First-principles data

DFT-PBEsol predicts that an isolated sheet of In4Te3S (remark: doubtful: it includes the strain energy of another functional's geometry) has an alloy formation energy referenced to the corresponding InS and InTe sheets of 7.733 meV per atom.